Calculated properties

Task: estimate the HSE06 hybrid DFT result for TlCuZrSe3(110) [Cmcm] (7.4 Å thick layer).
Answer: VBM depth below vacuum 5.65 eV

Q: What does DFT (PBEsol) give for the (001) surface of cesium tetrahydridoborate (CsBH4) [F-43m] (14.4 Å thick layer)?
A: The VBM depth below vacuum is 6.36 eV.

Task: estimate the r2SCAN meta-GGA result for BaGeOsO6(11-20) [P312] (5.2 Å thick layer).
Answer: VBM depth below vacuum 5.82 eV

Task: estimate the DFT (PBEsol) result for the (101) surface of rubidium calcium trifluoride (RbCaF3) [P4/mbm] (14.5 Å thick layer).
Answer: VBM depth below vacuum 7.56 eV

Task: estimate the HISS+SOC result for Cs5CuBi2(11-20) [R-3m] (6.4 Å thick layer).
Answer: VBM depth below vacuum 1.53 eV

Task: estimate the HISS result for Cd2Zn3SSe4(100) [C2] (18.2 Å thick layer).
Answer: VBM depth below vacuum 6.37 eV

Task: estimate the HSE06 hybrid DFT result for CsRbTlBi(010) [Imm2] (12.5 Å thick layer).
Answer: VBM depth below vacuum 2.04 eV

Q: What does DFT (PBEsol) give for CuAlSeTe(010) [Cc] (12.2 Å thick layer)?
A: The VBM depth below vacuum is 5.22 eV.

Task: estimate the r2SCAN meta-GGA result for the (100) surface of In3Al2PAs4 [Imm2] (8.3 Å film).
Answer: VBM depth below vacuum 5.33 eV

Task: estimate the mTASK result for RbAuS2(101) [P4/mbm] (14.5 Å thick layer).
Answer: VBM depth below vacuum 4.19 eV

Task: estimate the DFT (PBEsol) result for NaBaAgSnSe4(100) [I-4] (11.1 Å thick layer).
Answer: VBM depth below vacuum 5.49 eV

Task: estimate the r2SCAN meta-GGA result for the (001) surface of rubidium ozonide (RbO3) [P2_1/c] (11.2 Å thick layer).
Answer: VBM depth below vacuum 4.23 eV